Relaxed structures from a DFT study of In on P's site near the interface of Al2O3 on In-terminated InP(001)

They can include metastable forms and reference structures, such as a clean host or a free molecule. Learned potentials proposed many of the starting structures, and made any amorphous part.

A periodic cell (Al58H2In57O98P47, charge +2), relaxed in r2SCAN:
262
Lattice="11.8136 0 0 0 11.8136 0 0.3338 0.4991 31.6408" pbc="T T T"
In 0.514 0.164 0.034
In 9.001 3.04 0.098
In 11.532 6.301 0.137
O 7.877 10.865 0.094
In 2.75 3.273 0.151
In 6.051 0.066 0.39
In 8.927 9.252 0.853
In 2.948 9.11 0.98
P 4.542 4.754 1.45
P 7.426 1.789 1.678
P 10.294 4.651 1.662
P 1.528 1.735 1.816
P 1.371 7.424 1.822
P 7.352 7.486 1.75
P 10.646 10.811 1.851
P 4.564 10.66 2.03
In 5.868 3.278 3.056
In 3.15 6.103 3.102
In 8.966 0.34 3.181
In 11.832 3.253 3.155
In 8.887 6.092 3.224
In 2.966 0.347 3.344
In 6.012 9.003 3.312
In 0.052 9.121 3.269
P 1.663 4.648 4.581
P 4.556 1.779 4.705
P 7.342 4.656 4.686
P 4.437 7.617 4.733
P 10.413 7.56 4.716
P 7.533 10.57 4.666
P 10.362 1.866 4.791
P 1.54 10.587 4.766
In 5.962 0.173 6.107
In 0.378 6.246 6.075
In 11.812 0.251 6.162
In 8.565 3.044 6.202
In 3.048 3.217 6.162
In 5.908 6.132 6.179
In 8.972 9.087 6.164
In 3.046 9.158 6.21
In 10.448 4.699 7.495
P 1.557 1.699 7.623
P 7.406 7.644 7.625
P 4.476 4.663 7.694
P 1.63 7.705 7.701
P 4.517 10.593 7.677
P 10.393 10.57 7.671
P 7.302 1.577 7.756
In 11.853 9.086 9.136
In 3.012 0.2 9.178
In 8.911 0.183 9.163
In 5.883 3.154 9.18
In 3.039 6.162 9.15
In 5.946 9.111 9.189
In 8.621 6.248 9.335
In 0.318 2.936 9.418
P 10.392 7.557 10.605
P 1.483 10.568 10.633
P 4.436 1.696 10.672
P 10.361 1.678 10.667
P 7.346 4.609 10.705
P 1.538 4.729 10.662
P 4.5 7.599 10.658
P 7.445 10.548 10.661
In 5.979 0.248 12.132
In 2.956 9.059 12.081
In 8.897 9.052 12.136
In 2.994 3.193 12.156
In 8.931 3.213 12.158
In 11.83 6.127 12.204
In 5.934 6.155 12.219
In 11.859 11.998 12.207
P 4.456 10.532 13.479
P 1.473 1.775 13.605
P 7.45 1.752 13.585
P 4.457 4.649 13.634
P 1.501 7.636 13.628
P 10.335 10.521 13.629
P 10.389 4.635 13.672
P 7.494 7.57 13.66
In 3.029 0.242 14.922
In 5.987 9.171 14.99
In 8.905 0.284 15.097
In 5.939 3.164 15.117
In 2.972 6.124 15.093
In 11.828 3.175 15.233
In 8.944 6.074 15.223
In 11.763 9.016 15.161
P 4.604 7.585 16.445
P 1.41 10.736 16.369
P 4.625 1.456 16.461
P 7.274 10.76 16.48
P 1.549 4.693 16.618
P 10.398 1.619 16.684
P 7.421 4.568 16.662
P 10.489 7.443 16.766
In 2.977 9.125 17.469
In 8.818 9.12 17.572
In 3.032 2.92 17.676
In 6.31 6.433 17.984
In 0.337 0.395 18.219
In 8.837 2.972 18.203
O 1.471 7.967 18.345
In 6.025 0.339 18.496
In 0.499 6.161 18.511
O 7.272 8.121 18.602
O 1.48 2.023 18.782
O 7.761 1.39 19.15
O 4.424 3.313 19.15
H 9.618 4.079 19.273
O 2.63 10.168 19.301
O 8.582 10.253 19.366
O 4.272 0.682 19.747
O 3.317 5.979 19.661
Al 1.27 9.005 19.744
O 5.593 10.254 19.798
O 0.665 4.581 19.925
Al 7.101 9.302 19.932
Al 4.547 4.818 20.001
O 6.023 5.823 19.969
O 11.366 9.33 19.965
O 11.517 11.773 20.13
Al 1.077 2.9 20.25
Al 10.06 10.663 20.34
Al 3.93 10.848 20.328
O 11.702 6.936 20.623
Al 4.337 2.224 20.753
Al 7.917 1.409 20.969
O 11.354 2.459 20.995
O 6.205 2.165 21.119
Al 3.032 6.798 21.144
O 2.226 8.324 21.083
O 2.556 2.919 21.226
O 9.482 0.445 21.341
Al 0.396 5.484 21.413
O 7.107 8.235 21.387
Al 6.151 6.713 21.545
Al 10.916 8.33 21.491
O 4.705 4.005 21.584
O 9.523 9.541 21.608
O 8.482 3.055 21.689
Al 11.322 0.805 21.829
O 3.14 10.633 21.982
Al 10.206 3.253 22.131
Al 6.643 3.667 22.122
O 2.062 5.639 22.138
O 4.486 6.897 22.134
O 7.249 11.938 22.138
O 4.225 1.151 22.338
O 10.868 4.88 22.403
O 1.199 0.896 22.55
O 6.866 5.432 22.549
Al 3.016 4.061 22.594
O 9.815 7.378 22.623
Al 2.115 9.242 22.618
Al 8.423 8.564 22.684
O 0.295 9.059 22.66
Al 5.898 1.054 22.816
Al 8.894 11.513 23.022
Al 2.806 12.11 23.004
O 10.789 11.463 23.228
O 10.922 2.275 23.43
O 6.434 2.668 23.57
Al 10.188 6.018 23.65
O 1.556 3.716 23.761
O 2.834 8.09 23.783
O 4.096 4.731 23.871
O 8.493 9.976 23.865
Al 0.993 2.028 23.958
Al 3.765 6.548 23.975
O 7.558 7.698 24.022
Al 11.726 10.216 23.974
O 8.748 1.118 24.157
Al 7.165 6.01 24.247
O 1.746 10.33 24.226
O 8.871 5.185 24.441
O 2.741 1.218 24.544
O 6.077 0.43 24.586
O 11.67 6.354 24.587
Al 7.247 1.743 24.81
Al 1.129 5.094 24.871
O 5.267 6.83 24.856
Al 10.228 1.627 25.088
Al 2.361 8.971 25.249
Al 8.129 8.949 25.294
O 12.015 1.426 25.412
Al 4.985 4.539 25.383
O 6.724 4.752 25.419
O 2.566 5.943 25.391
O 10.954 9.557 25.408
O 6.321 9.562 25.582
O 9.401 7.585 25.749
Al 8.456 4.125 25.889
Al 11.324 7.761 25.866
O 10.15 3.309 25.966
Al 5.372 8.158 26.041
Al 3.653 1.383 26.054
O 4.567 2.951 26.131
Al 6.037 11.235 26.05
O 7.756 2.499 26.262
O 1.207 8.311 26.383
O 3.696 8.743 26.36
O 9.689 0.463 26.485
O 1 4.27 26.456
O 4.526 11.801 26.747
O 8.554 9.718 26.903
Al 10.23 10.515 26.877
Al 0.722 0.968 26.989
O 4.469 5.312 27.012
Al 2.588 5.077 27.143
Al 11.365 3.581 27.229
O 11.062 6.528 27.186
Al 9.298 6.64 27.23
O 6.535 7.456 27.24
O 12.033 11.167 27.231
O 2.359 1.437 27.306
O 8.62 5.041 27.43
O 6.899 12.079 27.399
Al 8.387 1.28 27.583
Al 2.569 8.075 27.742
Al 4.793 3.636 27.89
O 11.52 1.992 28.049
O 1.902 6.414 28.113
Al 5.531 6.32 28.254
Al 7.64 8.847 28.256
O 3.05 3.787 28.387
O 10.787 9.421 28.415
Al 12.057 6.125 28.54
O 4.132 7.54 28.54
Al 5.355 12.156 28.514
O 4.869 2.066 28.622
O 6.142 4.62 28.646
O 6.084 9.694 28.638
O 8.824 7.466 28.661
O 8.575 2.667 28.772
O 11.631 4.426 28.812
Al 0.387 10.359 28.761
Al 3.052 1.911 28.925
Al 7.874 4.246 28.888
O 1.976 9.515 28.856
O 9.187 12.104 29.023
O 3.66 11.945 29.333
Al 10.626 1.216 29.399
Al 5.154 8.557 29.559
Al 10.004 8.394 29.67
O 11.445 7.096 29.797
O 8.463 9.526 29.791
O 6.114 7.101 29.914
O 11.776 11.712 29.89
Al 2.998 10.501 29.959
Al 8.011 11.196 29.974
O 6.421 12.031 30.002
Al 0.553 3.494 30.145
O 1.75 2.168 30.162
O 8.142 4.839 30.591
O 10.916 2.466 30.724
O 4.156 9.378 30.708
H 4.338 2.9 30.935
O 1.271 4.738 31.178
O 10.414 8.471 31.426
O 2.106 10.854 31.432
In 6.831 6.219 31.598

A periodic cell (Al58H2In57O98P47, charge +4), relaxed in r2SCAN:
262
Lattice="11.8136 0 0 0 11.8136 0 0.3338 0.4991 31.6408" pbc="T T T"
In 0.318 0.055 0.033
In 11.619 6.168 0.142
O 7.374 10.651 0.052
In 5.72 0.25 0.199
In 2.671 2.974 0.217
In 9.007 3.009 0.194
In 8.677 9.096 0.525
In 2.897 9.092 0.866
P 4.431 4.555 1.352
P 7.378 1.669 1.611
P 10.296 4.604 1.693
P 7.209 7.354 1.673
P 10.435 10.593 1.651
P 1.385 7.381 1.787
P 1.39 1.528 1.852
P 4.508 10.607 1.958
In 8.865 0.153 3.028
In 5.823 3.138 2.97
In 3.088 5.98 3.036
In 11.745 3.124 3.121
In 8.796 6.033 3.11
In 11.758 9.051 3.125
In 5.899 8.921 3.211
In 2.907 0.166 3.335
P 1.554 4.517 4.574
P 7.246 4.617 4.597
P 10.269 7.521 4.627
P 7.446 10.469 4.603
P 10.329 1.61 4.651
P 4.477 1.699 4.657
P 4.38 7.49 4.685
P 1.425 10.44 4.731
In 8.506 2.837 5.756
In 0.339 6.349 5.765
In 5.892 11.902 6.028
In 3.002 3.125 6.146
In 8.889 9.05 6.132
In 11.77 0.123 6.155
In 5.853 6.051 6.165
In 2.949 9.01 6.159
P 1.519 1.596 7.583
P 7.35 7.59 7.585
P 4.446 10.504 7.608
P 7.367 1.625 7.708
P 4.415 4.593 7.663
P 1.467 7.532 7.677
P 10.334 10.478 7.66
In 9.308 3.536 8.684
In 2.975 6.068 9.133
In 11.807 9.033 9.142
In 5.886 9.063 9.134
In 2.994 11.946 9.133
In 5.8 3.111 9.168
In 8.865 11.872 9.167
In 0.388 2.855 9.402
In 8.629 6.46 9.39
P 10.324 1.649 10.63
P 7.426 4.569 10.602
P 4.448 7.54 10.587
P 1.478 10.504 10.594
P 7.362 10.494 10.643
P 4.41 1.624 10.651
P 1.508 4.665 10.676
P 10.405 7.58 10.712
In 2.939 8.994 12.075
In 5.944 0.204 12.154
In 2.977 3.133 12.16
In 5.923 6.162 12.165
In 8.849 9.074 12.18
In 11.891 11.913 12.222
In 8.927 3.181 12.252
In 11.834 6.059 12.258
P 4.521 4.595 13.544
P 4.429 10.467 13.476
P 1.456 1.72 13.607
P 7.422 1.705 13.588
P 1.49 7.601 13.642
P 7.43 7.558 13.64
P 10.289 10.556 13.618
P 10.387 4.607 13.73
In 2.992 11.963 14.94
In 3.094 6.122 15.001
In 5.957 3.161 15.132
In 11.65 8.973 15.137
In 5.952 9.155 15.052
In 8.93 0.337 15.175
In 8.927 6.124 15.229
In 11.725 3.02 15.292
P 4.741 1.296 16.379
P 1.846 4.384 16.381
P 1.34 10.657 16.358
P 4.557 7.576 16.538
P 7.321 10.716 16.495
P 7.451 4.556 16.657
P 10.492 1.455 16.815
P 10.493 7.417 16.751
In 2.871 9.102 17.575
In 8.889 9.112 17.63
In 3.183 2.616 17.713
In 6.393 6.443 17.972
In 8.942 2.932 18.173
In 1.587 5.723 18.398
O 1.397 7.774 18.367
In 6.127 0.296 18.486
O 7.295 8.139 18.64
In 0.964 11.756 18.659
O 1.568 1.935 18.878
O 7.777 1.421 19.166
O 4.427 3.387 19.159
O 2.68 10.451 19.17
H 9.566 4.093 19.283
O 8.546 10.295 19.416
O 4.347 0.788 19.714
O 3.32 6.034 19.683
O 5.594 10.293 19.805
O 0.749 4.613 19.941
Al 0.766 8.345 19.876
Al 7.092 9.334 19.95
O 11.092 9.256 19.948
Al 4.599 4.864 20.02
O 6.012 5.919 19.98
Al 1.124 2.895 20.295
Al 3.964 10.958 20.298
O 11.59 11.676 20.323
Al 9.999 10.743 20.391
Al 4.382 2.286 20.779
O 11.762 7.1 20.867
O 2.219 8.407 20.95
Al 7.936 1.466 20.975
O 11.37 2.504 20.979
O 6.231 2.232 21.146
Al 3.078 6.915 21.202
O 9.5 0.533 21.343
O 2.604 2.992 21.267
Al 0.441 5.54 21.411
O 7.111 8.311 21.435
O 4.746 4.088 21.602
Al 6.186 6.777 21.566
Al 10.764 8.458 21.646
O 8.495 3.124 21.697
O 9.447 9.737 21.785
Al 11.316 0.87 21.88
O 3.132 10.719 21.916
Al 10.221 3.316 22.101
Al 6.696 3.721 22.142
O 2.109 5.716 22.116
O 7.265 11.986 22.138
O 4.532 7.018 22.151
O 4.248 1.18 22.326
O 10.88 4.955 22.347
O 1.203 0.99 22.549
Al 2.075 9.359 22.488
Al 3.063 4.158 22.626
O 6.926 5.495 22.553
O 0.26 9.207 22.627
O 9.716 7.463 22.698
Al 5.922 1.12 22.811
Al 8.32 8.677 22.801
Al 2.8 12.17 23.002
Al 8.874 11.534 23.055
O 10.754 11.587 23.319
O 10.935 2.36 23.414
O 6.454 2.739 23.591
Al 10.242 6.066 23.623
O 2.762 8.182 23.682
O 1.575 3.827 23.775
O 4.135 4.897 23.869
Al 1.017 2.128 23.954
Al 3.759 6.699 24.026
O 8.393 10.049 24.006
Al 11.731 10.34 23.981
O 7.483 7.746 24.107
O 1.751 10.493 24.128
O 8.736 1.182 24.177
Al 7.347 6.021 24.226
O 8.964 5.19 24.424
O 2.753 1.368 24.499
O 6.072 0.487 24.553
O 11.701 6.43 24.558
Al 7.24 1.803 24.84
Al 1.153 5.18 24.904
Al 10.252 1.663 25.059
O 5.13 6.934 25.092
Al 2.324 9.122 25.13
O 12.036 1.496 25.396
Al 5.024 4.822 25.405
O 6.792 4.879 25.443
O 2.592 6.028 25.427
Al 8.054 8.967 25.425
O 10.964 9.616 25.384
O 9.417 7.607 25.786
Al 11.337 7.833 25.847
O 6.282 9.606 25.787
Al 8.518 4.149 25.9
Al 3.634 1.589 26.005
O 10.191 3.343 25.961
Al 5.962 11.312 25.999
O 4.561 3.158 26.114
O 3.628 9.064 26.239
O 7.758 2.554 26.31
Al 5.268 8.248 26.325
O 1.22 8.395 26.28
O 9.718 0.496 26.489
O 1.02 4.396 26.5
O 4.497 12.002 26.705
Al 10.28 10.551 26.877
Al 0.705 1.069 26.994
O 8.639 9.73 26.992
O 4.552 5.452 27.115
Al 2.65 5.21 27.154
O 11.161 6.6 27.186
O 12.055 11.248 27.195
O 2.337 1.607 27.263
Al 11.377 3.677 27.253
Al 9.393 6.65 27.264
O 6.796 7.522 27.32
O 6.853 12.126 27.325
O 8.759 5.03 27.454
Al 8.387 1.219 27.557
Al 2.588 8.291 27.606
Al 4.829 3.768 27.87
O 11.539 2.092 28.084
O 2.062 6.604 28.107
O 4.436 7.906 28.13
Al 5.757 6.339 28.22
Al 5.308 0.562 28.418
O 3.076 3.93 28.392
Al 7.912 8.787 28.358
O 10.902 9.415 28.398
Al 0.396 6.225 28.514
O 6.312 4.609 28.573
O 4.841 2.238 28.651
Al 0.405 10.473 28.739
O 8.857 2.626 28.756
O 11.696 4.541 28.842
O 9.02 7.411 28.773
O 2.009 9.644 28.759
Al 3.033 2.047 28.865
Al 8.024 4.181 28.88
O 6.53 9.714 29.038
O 9.039 12.037 29.029
Al 10.4 1.363 29.336
O 3.634 12.063 29.252
Al 5.275 8.617 29.544
Al 10.25 8.352 29.734
O 11.744 7.224 29.808
O 11.691 11.838 29.813
O 6.347 12.2 29.849
O 5.933 7.004 29.934
O 8.794 9.523 29.944
Al 3.016 10.6 29.874
Al 7.749 11.044 29.89
O 1.883 2.329 30.227
Al 0.532 3.535 30.166
O 8.149 4.744 30.602
O 4.144 9.415 30.577
O 10.91 2.498 30.742
O 1.245 4.705 31.291
O 2.061 10.868 31.331
O 10.41 8.197 31.541
H 4.57 2.14 31.63
In 6.757 6.069 31.566

A periodic cell (Al58H2In57O98P47, charge +4), relaxed in r2SCAN:
262
Lattice="11.8136 0 0 0 11.8136 0 0.3338 0.4991 31.6408" pbc="T T T"
In 0.311 0.054 0.026
In 11.612 6.161 0.142
O 7.36 10.639 0.052
In 5.716 0.241 0.204
In 2.666 2.959 0.222
In 8.999 2.999 0.197
In 8.67 9.092 0.53
In 2.891 9.089 0.864
P 4.44 4.532 1.355
P 7.372 1.661 1.619
P 10.416 10.609 1.649
P 10.291 4.599 1.691
P 7.201 7.343 1.675
P 1.38 7.375 1.781
P 1.377 1.515 1.855
P 4.499 10.599 1.963
In 5.827 3.125 2.997
In 3.093 5.967 3.01
In 8.857 0.159 3.058
In 11.73 3.111 3.12
In 8.781 6.013 3.112
In 11.74 9.053 3.096
In 5.9 8.919 3.212
In 2.899 0.159 3.338
P 1.577 4.495 4.551
P 7.272 4.59 4.624
P 10.249 7.542 4.605
P 7.424 10.465 4.611
P 10.315 1.637 4.678
P 4.468 1.674 4.662
P 4.375 7.465 4.678
P 1.399 10.426 4.725
In 0.334 6.341 5.658
In 8.486 2.808 5.858
In 5.902 0.1 6.076
In 2.97 9.025 6.109
In 8.881 9.062 6.137
In 11.763 0.134 6.151
In 3.013 3.116 6.15
In 5.867 6.041 6.16
P 1.52 1.594 7.582
P 7.346 7.594 7.581
P 4.423 10.479 7.612
P 7.325 1.571 7.69
P 4.444 4.57 7.661
P 1.433 7.492 7.691
P 10.316 10.503 7.659
In 11.392 5.633 8.698
In 5.886 9.061 9.138
In 2.994 11.947 9.134
In 5.885 3.1 9.152
In 3.063 6.054 9.151
In 11.798 9.119 9.161
In 8.859 11.953 9.153
In 0.273 2.747 9.396
In 8.533 6.349 9.374
P 4.425 1.634 10.623
P 7.4 4.548 10.633
P 1.475 4.637 10.635
P 4.461 7.547 10.618
P 1.494 10.514 10.622
P 7.375 10.502 10.616
P 10.308 1.601 10.677
P 10.388 7.542 10.668
In 5.949 0.204 12.142
In 5.959 6.101 12.134
In 2.942 8.993 12.089
In 3.005 3.079 12.186
In 8.928 3.174 12.187
In 8.799 9.096 12.207
In 11.841 11.939 12.194
In 11.837 6.052 12.31
P 4.504 4.599 13.543
P 4.436 10.47 13.475
P 1.444 1.703 13.607
P 7.43 1.709 13.571
P 7.414 7.538 13.639
P 10.3 10.529 13.62
P 10.363 4.582 13.722
P 1.495 7.604 13.657
In 2.992 11.958 14.939
In 3.089 6.11 15.013
In 5.952 3.147 15.115
In 5.949 9.147 15.052
In 8.919 0.325 15.157
In 8.924 6.116 15.227
In 11.639 8.959 15.156
In 11.715 3.013 15.289
P 4.737 1.293 16.38
P 1.829 4.38 16.385
P 1.337 10.652 16.356
P 4.553 7.57 16.539
P 7.317 10.709 16.493
P 7.44 4.546 16.647
P 10.483 1.438 16.803
P 10.486 7.399 16.763
In 2.868 9.098 17.576
In 8.882 9.104 17.629
In 3.175 2.614 17.709
In 6.39 6.433 17.97
In 8.933 2.919 18.16
In 1.576 5.721 18.4
O 1.391 7.772 18.367
In 6.119 12.103 18.483
O 7.289 8.131 18.639
In 0.958 11.752 18.656
O 1.562 1.93 18.877
O 7.77 1.413 19.163
O 4.419 3.382 19.159
O 2.672 10.446 19.171
H 9.563 4.078 19.27
O 8.539 10.287 19.415
O 4.342 0.781 19.714
O 3.312 6.029 19.684
O 5.587 10.286 19.803
O 0.742 4.607 19.943
Al 0.761 8.342 19.877
O 11.085 9.249 19.948
Al 7.085 9.327 19.948
Al 4.591 4.858 20.019
O 6.005 5.913 19.979
Al 1.118 2.89 20.295
Al 3.958 10.952 20.298
O 11.584 11.67 20.321
Al 9.992 10.736 20.389
Al 4.375 2.28 20.777
O 11.758 7.095 20.867
Al 7.93 1.461 20.972
O 11.364 2.498 20.978
O 2.214 8.402 20.951
O 6.225 2.227 21.144
Al 3.072 6.909 21.203
O 9.494 0.527 21.342
O 2.598 2.986 21.268
Al 0.435 5.535 21.412
O 7.104 8.304 21.435
O 4.74 4.083 21.602
Al 6.18 6.771 21.565
Al 10.757 8.451 21.646
O 8.489 3.118 21.695
O 9.44 9.731 21.786
Al 11.31 0.863 21.878
O 3.127 10.714 21.917
Al 10.215 3.31 22.1
Al 6.69 3.715 22.14
O 2.103 5.711 22.117
O 7.259 11.981 22.137
O 4.526 7.011 22.152
O 4.242 1.176 22.326
O 10.873 4.949 22.347
O 1.196 0.983 22.548
Al 2.069 9.354 22.489
Al 3.057 4.152 22.627
O 6.92 5.489 22.552
O 0.254 9.2 22.627
O 9.71 7.457 22.698
Al 5.916 1.114 22.809
Al 8.313 8.67 22.801
Al 2.794 12.166 23
Al 8.868 11.527 23.054
O 10.748 11.58 23.318
O 10.928 2.354 23.414
O 6.449 2.733 23.59
Al 10.235 6.059 23.622
O 2.756 8.176 23.683
O 1.568 3.821 23.775
O 4.128 4.891 23.869
Al 1.009 2.122 23.953
Al 3.752 6.693 24.026
O 8.386 10.042 24.006
Al 11.724 10.334 23.981
O 7.475 7.739 24.106
O 1.744 10.486 24.13
O 8.73 1.175 24.177
Al 7.341 6.013 24.225
O 8.957 5.183 24.424
O 2.746 1.362 24.499
O 6.066 0.481 24.552
O 11.693 6.423 24.559
Al 7.234 1.797 24.838
Al 1.146 5.173 24.905
Al 10.245 1.657 25.059
O 5.122 6.926 25.094
Al 2.316 9.116 25.131
O 12.029 1.489 25.395
Al 5.016 4.818 25.407
O 6.785 4.873 25.444
O 2.586 6.021 25.428
Al 8.046 8.96 25.425
O 10.956 9.608 25.383
O 9.409 7.6 25.787
Al 11.329 7.826 25.847
O 6.274 9.6 25.787
Al 8.51 4.142 25.901
Al 3.627 1.583 26.005
O 10.183 3.336 25.961
Al 5.954 11.306 25.999
O 4.552 3.153 26.115
O 3.62 9.057 26.24
O 7.75 2.546 26.309
Al 5.26 8.242 26.326
O 1.212 8.388 26.28
O 9.71 0.488 26.489
O 1.012 4.389 26.501
O 4.49 11.997 26.704
Al 10.273 10.544 26.876
Al 0.697 1.062 26.993
O 8.631 9.723 26.992
O 4.544 5.445 27.118
Al 2.643 5.204 27.155
O 11.153 6.593 27.186
O 12.047 11.241 27.193
O 2.329 1.601 27.262
Al 11.37 3.67 27.253
Al 9.385 6.643 27.265
O 6.788 7.516 27.321
O 6.844 12.119 27.326
O 8.751 5.023 27.455
Al 8.379 1.211 27.557
Al 2.58 8.284 27.606
Al 4.821 3.761 27.871
O 11.531 2.084 28.083
O 2.054 6.597 28.108
O 4.429 7.9 28.131
Al 5.75 6.332 28.222
Al 5.3 0.556 28.419
O 3.067 3.922 28.394
Al 7.905 8.78 28.358
O 10.894 9.407 28.398
Al 0.387 6.217 28.514
O 6.305 4.602 28.574
O 4.833 2.231 28.652
Al 0.397 10.466 28.738
O 8.851 2.618 28.755
O 11.69 4.533 28.843
O 9.012 7.404 28.774
O 2.001 9.636 28.759
Al 3.024 2.04 28.865
Al 8.017 4.173 28.88
O 6.522 9.707 29.038
O 9.029 12.031 29.03
Al 10.391 1.357 29.336
O 3.625 12.056 29.25
Al 5.268 8.61 29.545
Al 10.242 8.347 29.736
O 11.731 7.213 29.808
O 11.681 11.831 29.811
O 5.925 6.997 29.936
O 8.785 9.516 29.946
Al 3.007 10.593 29.873
Al 7.739 11.036 29.89
O 6.338 12.194 29.851
O 1.873 2.318 30.228
Al 0.526 3.528 30.168
O 8.145 4.736 30.603
O 4.137 9.41 30.576
O 10.902 2.491 30.743
O 1.243 4.695 31.294
O 2.052 10.862 31.33
O 10.411 8.202 31.544
H 4.557 2.128 31.631
In 6.751 6.059 31.566
